compound & space group & theory & absorption of a small sphere in water (400 to 700 nm) [μm²/μm³] & absorption of a small sphere in water (700 to 1350 nm) [μm²/μm³] \\
\hline
As2GaNi7 & No. 139 & r2SCAN & 21 & 3.7 \\
IrLa4PtSe2 & No. 10 & r2SCAN+rVV10 & 8.4 & 13 \\
ScFe6Sn6 & P6/mmm & r2SCAN & 11 & 4.3 \\
N2Zr3 & No. 166 & r2SCAN & 22 & 4.8 \\